Calculated properties

compound & symmetry & case & method & remark & result \\
\hline
WSi2 & I4/mmm & free-standing 0.39 nm thick (001) film, 3 atomic layers, both faces Si-terminated and cut 1.29 Å above the next W layer, 300 K, current along [010] & PBEsol on rescaled r2SCAN geometries & not checked against measurements; a lower magnetic state may have been missed & ballistic conductance per unit width at E − EF = -0.2 eV 6.82 G₀/nm; ballistic conductance per unit width at E − EF = -0.1 eV 8.24 G₀/nm; ballistic conductance per unit width at E − EF = +0.1 eV 7.50 G₀/nm; ballistic conductance per unit width at E − EF = +0.2 eV 8.04 G₀/nm \\
CoSi2 & Fm-3m & free-standing 1.13 nm thick (110) film, 6 atomic layers, 300 K, current along [001] & PBEsol on rescaled r2SCAN geometries & not checked against measurements & ballistic conductance per unit width at E − EF = -0.2 eV 6.31 G₀/nm; ballistic conductance per unit width at E − EF = -0.1 eV 5.45 G₀/nm; ballistic conductance per unit width at E − EF = +0.1 eV 7.02 G₀/nm; ballistic conductance per unit width at E − EF = +0.2 eV 8.39 G₀/nm \\
TaAs & I41md, no. 109 & substrate-free layer, 1.76 nm thick, parallel to the (001) plane, 12 atomic layers, unlike faces with the top one Ta-terminated, 300 K, current along the more conductive in-plane <100> axis & r²SCAN & not checked against measurements; magnetic here, unlike the bulk, perhaps spuriously & width-normalized ballistic conductance 5.52 G₀/nm; ballistic conductance normalised to cross-sectional area 0.243 ×10¹⁵ S/m²; ballistic conductance per unit area relative to bulk 5.96; CRTA conductivity divided by the bulk value at identical τ 4.49; majority-spin fraction of the ballistic conductance 45 % \\
RhSi & Pnma, no. 62 & substrate-free layer, 0.32 nm thick, parallel to the (001) plane, 4 atomic layers, both faces Si-terminated and cut 0.93 Å above the next Rh layer, 300 K, current along [100] & PBEsol + non-self-consistent spin-orbit coupling on rescaled r2SCAN geometries & not checked against measurements; the relaxation wasn't fully converged; functionals differ widely on its moments & width-normalized ballistic conductance 4.77 G₀/nm; ballistic conductance normalised to cross-sectional area 1.16 ×10¹⁵ S/m²; ballistic conductance per unit area relative to bulk 9.85; CRTA conductivity divided by the bulk value at identical τ 13.9 \\
WC & P-6m2, no. 187 & substrate-free layer, 0.51 nm thick, parallel to the (10-10) plane, 4 atomic layers, unlike faces with the top one C-terminated, 300 K, current along [1-210] & r²SCAN & not checked against measurements; magnetic here, unlike the bulk, perhaps spuriously; functionals differ widely on its moments & width-normalized ballistic conductance 8.45 G₀/nm; ballistic conductance normalised to cross-sectional area 1.30 ×10¹⁵ S/m²; ballistic conductance per unit area relative to bulk 4.90; CRTA conductivity divided by the bulk value at identical τ 5.00; majority-spin fraction of the ballistic conductance 51 % \\
CoSi & P213 & free-standing 1.31 nm thick (100) film, 24 atomic layers, both faces Co/Si-terminated and cut 0.87 Å above the next Co/Si layer, 300 K, current along the less conductive in-plane <100> axis & PBEsol on rescaled r2SCAN geometries & not checked against measurements; functionals differ widely on its moments & ballistic conductance per unit width at E − EF = -0.2 eV 4.24 G₀/nm; ballistic conductance per unit width at E − EF = -0.1 eV 3.46 G₀/nm; ballistic conductance per unit width at E − EF = +0.1 eV 4.65 G₀/nm; ballistic conductance per unit width at E − EF = +0.2 eV 3.53 G₀/nm \\
Rh & Fm-3m, no. 225 & substrate-free layer, 1.71 nm thick, parallel to the (100) plane, 9 atomic layers, 300 K, current along [001] & RPBE on rescaled r2SCAN geometries & not checked against measurements & width-normalized ballistic conductance 40.3 G₀/nm; ballistic conductance normalised to cross-sectional area 1.80 ×10¹⁵ S/m²; ballistic conductance per unit area relative to bulk 0.774; CRTA conductivity divided by the bulk value at identical τ 0.591 \\
W & Im-3m & free-standing 0.67 nm thick (110) film, 3 atomic layers, with 7 H atoms/nm² adsorbed in an ordered layer on the top face, 300 K, current along [001] & PBEsol + non-self-consistent spin-orbit coupling on rescaled r2SCAN geometries & not checked against measurements & ballistic conductance per unit width at E − EF = -0.2 eV 10.1 G₀/nm; ballistic conductance per unit width at E − EF = -0.1 eV 9.78 G₀/nm; ballistic conductance per unit width at E − EF = +0.1 eV 8.23 G₀/nm; ballistic conductance per unit width at E − EF = +0.2 eV 8.71 G₀/nm \\
TiSi2 & Fddd, no. 70 & substrate-free layer, 2.98 nm thick, parallel to the (001) plane, with a the shortest axis and c the longest, 14 atomic layers, 300 K, current along [1-10] & RPBE on rescaled r2SCAN geometries & not checked against measurements & width-normalized ballistic conductance 18.2 G₀/nm; ballistic conductance normalised to cross-sectional area 0.469 ×10¹⁵ S/m²; ballistic conductance per unit area relative to bulk 0.765; CRTA conductivity divided by the bulk value at identical τ 0.561 \\
NiSi2 & Fm-3m, no. 225 & substrate-free layer, 0.62 nm thick, parallel to the (111) plane, 6 atomic layers, both faces Si-terminated and cut 0.78 Å above the next Ni layer, with 8 O atoms/nm² adsorbed in an ordered layer on the top face, 300 K, current along [10-1] & RPBE on rescaled r2SCAN geometries & not checked against measurements & ballistic conductance per unit width at E − EF = -0.2 eV 2.98 G₀/nm; ballistic conductance per unit width at E − EF = -0.1 eV 3.08 G₀/nm; ballistic conductance per unit width at E − EF = +0.1 eV 4.69 G₀/nm; ballistic conductance per unit width at E − EF = +0.2 eV 6.71 G₀/nm \\
Al3Ti & I4/mmm & free-standing 0.79 nm thick (101) film, D022 structure, 9 atomic layers, both faces Al-terminated and cut 0.87 Å above the next Al layer, 300 K, current along [1-1-1] & RPBE on rescaled r2SCAN geometries & not checked against measurements & width-normalized ballistic conductance 3.82 G₀/nm; ballistic conductance normalised to cross-sectional area 0.372 ×10¹⁵ S/m²; ballistic conductance per unit area relative to bulk 0.740; CRTA conductivity divided by the bulk value at identical τ 0.527 \\
Au & Fm-3m, no. 225 & substrate-free layer, 0.62 nm thick, parallel to the (100) plane, 3 atomic layers, 300 K, current along [011] & PBEsol + non-self-consistent spin-orbit coupling on rescaled r2SCAN geometries & not checked against measurements & ballistic conductance per unit width at E − EF = -0.2 eV 7.50 G₀/nm; ballistic conductance per unit width at E − EF = -0.1 eV 7.68 G₀/nm; ballistic conductance per unit width at E − EF = +0.1 eV 7.93 G₀/nm; ballistic conductance per unit width at E − EF = +0.2 eV 7.86 G₀/nm \\